Calculated properties

With a calculation of masses (PBEsol's bands fitted to HSE06's, with spin-orbit coupling), we obtain for strontium calcium lead sulfide (SrCaPb2S4) in P4mm (carriers: both) a minimum direct CB1–CB2 splitting near the CBM (HSE06, up to 5 eV) of 0.13 eV, an average effective mass of holes with the HSE06 hybrid functional of 0.23 m_e, a smallest principal hole effective mass (HSE06) of 0.16 m_e, a largest principal hole effective mass (HSE06) of 4.20 m_e, a valence-band DOS effective mass md* from HSE06 of 1.04 m_e and an assured HSE06 hole DOS effective mass of 1.04 m_e.
Calculations on calcium zinc nitride (Ca2ZnN2) in I4/mmm with HSE06 yield a minimum direct CB1–CB2 splitting near the CBM (HSE06, up to 5 eV) of 3.13 eV, an average effective mass of the heavier carrier (HSE06) of 1.19 m_e and a HSE06 contrast between electron and hole directions of 2.2.